Calculated properties

Formula & Space group & Theory & Result \\
\hline
monoclinic HfScSe3 & C2/m, #12 & r²SCAN & plasma frequency 3.34 eV; rms Fermi velocity 5.29 ×10⁵ m/s; resistivity times mean free path 23.9 ×10⁻¹⁶ Ω m²; lowest plasma frequency 2.49 eV; highest plasma frequency 4.01 eV; resistivity times mean free path along best axis 16.1 ×10⁻¹⁶ Ω m² \\
tetragonal Be2Ta3 & P4/mbm, #127 & r²SCAN & plasma frequency 4.78 eV; rms Fermi velocity 4.19 ×10⁵ m/s; resistivity times mean free path 9.56 ×10⁻¹⁶ Ω m²; lowest plasma frequency 4.20 eV; highest plasma frequency 5.78 eV; resistivity times mean free path along best axis 6.91 ×10⁻¹⁶ Ω m² \\
CaRhZn & Imma & r²SCAN & plasma frequency 3.85 eV; rms Fermi velocity 4.66 ×10⁵ m/s; resistivity times mean free path 16.7 ×10⁻¹⁶ Ω m²; lowest plasma frequency 3.06 eV; highest plasma frequency 4.20 eV; resistivity times mean free path along best axis 14.5 ×10⁻¹⁶ Ω m² \\
Co13Ir2 & P-1 & r²SCAN & plasma frequency 5.43 eV; rms Fermi velocity 4.30 ×10⁵ m/s; resistivity times mean free path 8.56 ×10⁻¹⁶ Ω m²; lowest plasma frequency 5.08 eV; highest plasma frequency 5.66 eV; resistivity times mean free path along best axis 8.10 ×10⁻¹⁶ Ω m² \\
cubic PtZr3 & Pm-3n, #223 & r²SCAN & plasma frequency 3.88 eV; rms Fermi velocity 3.07 ×10⁵ m/s; resistivity times mean free path 11.0 ×10⁻¹⁶ Ω m² \\
tetragonal Cu3Zr4P8 & P-4m2, #115 & r²SCAN & plasma frequency 4.50 eV; rms Fermi velocity 6.86 ×10⁵ m/s; resistivity times mean free path 17.7 ×10⁻¹⁶ Ω m²; lowest plasma frequency 1.84 eV; highest plasma frequency 5.36 eV; resistivity times mean free path along best axis 12.4 ×10⁻¹⁶ Ω m² \\
orthorhombic Fe4Hf3Ge4 & Immm, #71 & r²SCAN & plasma frequency 2.28 eV; rms Fermi velocity 2.74 ×10⁵ m/s; resistivity times mean free path 27.5 ×10⁻¹⁶ Ω m²; lowest plasma frequency 1.91 eV; highest plasma frequency 2.46 eV; resistivity times mean free path along best axis 24.2 ×10⁻¹⁶ Ω m² \\
tetragonal Ag2PtY & I4/mmm, #139 & r²SCAN & plasma frequency 4.83 eV; rms Fermi velocity 7.48 ×10⁵ m/s; resistivity times mean free path 17.3 ×10⁻¹⁶ Ω m²; lowest plasma frequency 4.52 eV; highest plasma frequency 4.97 eV; resistivity times mean free path along best axis 16.9 ×10⁻¹⁶ Ω m² \\
MnRuSi2 & Pmma & r²SCAN & plasma frequency 5.21 eV; rms Fermi velocity 5.40 ×10⁵ m/s; resistivity times mean free path 11.1 ×10⁻¹⁶ Ω m²; lowest plasma frequency 4.14 eV; highest plasma frequency 5.87 eV; resistivity times mean free path along best axis 8.52 ×10⁻¹⁶ Ω m² \\
tetragonal AgRu4Y5 & P4/mmm, #123 & r²SCAN & plasma frequency 4.86 eV; rms Fermi velocity 6.21 ×10⁵ m/s; resistivity times mean free path 13.6 ×10⁻¹⁶ Ω m²; lowest plasma frequency 4.59 eV; highest plasma frequency 5.35 eV; resistivity times mean free path along best axis 12.1 ×10⁻¹⁶ Ω m² \\
orthorhombic Ga6Ti5Hf & Immm, #71 & r²SCAN & plasma frequency 4.84 eV; rms Fermi velocity 4.89 ×10⁵ m/s; resistivity times mean free path 10.7 ×10⁻¹⁶ Ω m²; lowest plasma frequency 4.38 eV; highest plasma frequency 5.07 eV; resistivity times mean free path along best axis 9.77 ×10⁻¹⁶ Ω m² \\
monoclinic Mn2Fr3Cl8 & C2/m, #12 & r2SCAN+U+rVV10 & plasma frequency 0.79 eV; rms Fermi velocity 1.25 ×10⁵ m/s; resistivity times mean free path 106 ×10⁻¹⁶ Ω m²; lowest plasma frequency 0.25 eV; highest plasma frequency 1.12 eV; resistivity times mean free path along best axis 59.1 ×10⁻¹⁶ Ω m² \\
tetragonal SnNi7Sb2 & I4/mmm, #139 & r²SCAN & plasma frequency 3.62 eV; rms Fermi velocity 4.90 ×10⁵ m/s; resistivity times mean free path 19.6 ×10⁻¹⁶ Ω m²; lowest plasma frequency 3.37 eV; highest plasma frequency 4.08 eV; resistivity times mean free path along best axis 16.0 ×10⁻¹⁶ Ω m² \\
monoclinic MgLaSi & C2/m, #12 & r²SCAN & plasma frequency 2.19 eV; rms Fermi velocity 3.40 ×10⁵ m/s; resistivity times mean free path 37.8 ×10⁻¹⁶ Ω m²; lowest plasma frequency 1.62 eV; highest plasma frequency 2.77 eV; resistivity times mean free path along best axis 26.0 ×10⁻¹⁶ Ω m² \\
rhombohedral Sn3Ag3Ca & R-3, #148 & r²SCAN & plasma frequency 2.52 eV; rms Fermi velocity 5.45 ×10⁵ m/s; resistivity times mean free path 45.7 ×10⁻¹⁶ Ω m²; lowest plasma frequency 2.32 eV; highest plasma frequency 2.61 eV; resistivity times mean free path along best axis 42.9 ×10⁻¹⁶ Ω m² \\
hexagonal In3Co2La3 & P-62m, #189 & r²SCAN & plasma frequency 2.07 eV; rms Fermi velocity 2.99 ×10⁵ m/s; resistivity times mean free path 36.9 ×10⁻¹⁶ Ω m²; lowest plasma frequency 1.39 eV; highest plasma frequency 2.99 eV; resistivity times mean free path along best axis 18.0 ×10⁻¹⁶ Ω m² \\
monoclinic BiGaSr4 & C2/c, #15 & r²SCAN & plasma frequency 2.02 eV; rms Fermi velocity 5.91 ×10⁵ m/s; resistivity times mean free path 80.1 ×10⁻¹⁶ Ω m²; lowest plasma frequency 0.82 eV; highest plasma frequency 3.24 eV; resistivity times mean free path along best axis 36.5 ×10⁻¹⁶ Ω m² \\
Y6Ag5Sb & Immm & r²SCAN & plasma frequency 2.56 eV; rms Fermi velocity 2.96 ×10⁵ m/s; resistivity times mean free path 24.2 ×10⁻¹⁶ Ω m²; lowest plasma frequency 2.27 eV; highest plasma frequency 2.75 eV; resistivity times mean free path along best axis 22.5 ×10⁻¹⁶ Ω m² \\
orthorhombic IrSc2YO8 & Cmmm, #65 & r²SCAN & plasma frequency 0.96 eV; rms Fermi velocity 1.58 ×10⁵ m/s; resistivity times mean free path 89.3 ×10⁻¹⁶ Ω m²; lowest plasma frequency 0.24 eV; highest plasma frequency 1.19 eV; resistivity times mean free path along best axis 59.0 ×10⁻¹⁶ Ω m² \\
orthorhombic InCo2Sc6 & Immm, #71 & r²SCAN & plasma frequency 1.54 eV; rms Fermi velocity 1.58 ×10⁵ m/s; resistivity times mean free path 36.1 ×10⁻¹⁶ Ω m²; lowest plasma frequency 1.45 eV; highest plasma frequency 1.67 eV; resistivity times mean free path along best axis 30.6 ×10⁻¹⁶ Ω m² \\
tetragonal IrRuSrB2 & I-4m2, #119 & r²SCAN & plasma frequency 3.70 eV; rms Fermi velocity 5.34 ×10⁵ m/s; resistivity times mean free path 19.5 ×10⁻¹⁶ Ω m²; lowest plasma frequency 1.99 eV; highest plasma frequency 4.31 eV; resistivity times mean free path along best axis 14.5 ×10⁻¹⁶ Ω m² \\
monoclinic Au2CuCa8 & Cm, #8 & r²SCAN & plasma frequency 2.47 eV; rms Fermi velocity 3.06 ×10⁵ m/s; resistivity times mean free path 26.9 ×10⁻¹⁶ Ω m²; lowest plasma frequency 2.33 eV; highest plasma frequency 2.63 eV; resistivity times mean free path along best axis 24.4 ×10⁻¹⁶ Ω m² \\
tetragonal CoCa2C & I-42d, #122 & r²SCAN & plasma frequency 0.52 eV; rms Fermi velocity 1.56 ×10⁵ m/s; resistivity times mean free path 300 ×10⁻¹⁶ Ω m²; lowest plasma frequency 0.47 eV; highest plasma frequency 0.54 eV; resistivity times mean free path along best axis 276 ×10⁻¹⁶ Ω m² \\
orthorhombic IrNb6Ta & Cmmm, #65 & r²SCAN & plasma frequency 6.00 eV; rms Fermi velocity 5.73 ×10⁵ m/s; resistivity times mean free path 8.46 ×10⁻¹⁶ Ω m²; lowest plasma frequency 5.27 eV; highest plasma frequency 6.80 eV; resistivity times mean free path along best axis 6.82 ×10⁻¹⁶ Ω m² \\
tetragonal Zr2YGdSb2 & I4mm, #107 & r2SCAN+rVV10 & plasma frequency 2.82 eV; rms Fermi velocity 3.54 ×10⁵ m/s; resistivity times mean free path 23.7 ×10⁻¹⁶ Ω m²; lowest plasma frequency 1.36 eV; highest plasma frequency 3.32 eV; resistivity times mean free path along best axis 17.3 ×10⁻¹⁶ Ω m² \\
tetragonal AlPd5Se & P4/mmm, #123 & r²SCAN & plasma frequency 3.25 eV; rms Fermi velocity 3.36 ×10⁵ m/s; resistivity times mean free path 17.9 ×10⁻¹⁶ Ω m²; lowest plasma frequency 3.22 eV; highest plasma frequency 3.31 eV; resistivity times mean free path along best axis 17.6 ×10⁻¹⁶ Ω m² \\
orthorhombic In9Cu2Ca3 & Immm, #71 & r²SCAN & plasma frequency 4.26 eV; rms Fermi velocity 7.45 ×10⁵ m/s; resistivity times mean free path 21.0 ×10⁻¹⁶ Ω m²; lowest plasma frequency 3.66 eV; highest plasma frequency 4.78 eV; resistivity times mean free path along best axis 17.0 ×10⁻¹⁶ Ω m² \\
InTa4S8 & P63/mmc & r²SCAN & plasma frequency 2.12 eV; rms Fermi velocity 3.34 ×10⁵ m/s; resistivity times mean free path 37.3 ×10⁻¹⁶ Ω m²; lowest plasma frequency 0.26 eV; highest plasma frequency 2.59 eV; resistivity times mean free path along best axis 25.0 ×10⁻¹⁶ Ω m² \\
tetragonal In3Lu5O & I4/mcm, #140 & r²SCAN & plasma frequency 1.63 eV; rms Fermi velocity 3.46 ×10⁵ m/s; resistivity times mean free path 69.7 ×10⁻¹⁶ Ω m²; lowest plasma frequency 1.52 eV; highest plasma frequency 1.85 eV; resistivity times mean free path along best axis 60.9 ×10⁻¹⁶ Ω m² \\
Chevrel phase Mo6MgS8 & - & r²SCAN & plasma frequency 1.72 eV; rms Fermi velocity 1.83 ×10⁵ m/s; resistivity times mean free path 32.5 ×10⁻¹⁶ Ω m²; lowest plasma frequency 1.63 eV; highest plasma frequency 1.87 eV; resistivity times mean free path along best axis 27.9 ×10⁻¹⁶ Ω m² \\
hexagonal In3Au2Ti3 & P-62m, #189 & r²SCAN & plasma frequency 2.69 eV; rms Fermi velocity 3.00 ×10⁵ m/s; resistivity times mean free path 22.8 ×10⁻¹⁶ Ω m²; lowest plasma frequency 2.67 eV; highest plasma frequency 2.70 eV; resistivity times mean free path along best axis 22.8 ×10⁻¹⁶ Ω m² \\
tetragonal InHg2Ca3 & P4/mmm, #123 & r²SCAN & plasma frequency 5.85 eV; rms Fermi velocity 8.77 ×10⁵ m/s; resistivity times mean free path 13.2 ×10⁻¹⁶ Ω m²; lowest plasma frequency 5.21 eV; highest plasma frequency 6.15 eV; resistivity times mean free path along best axis 11.9 ×10⁻¹⁶ Ω m² \\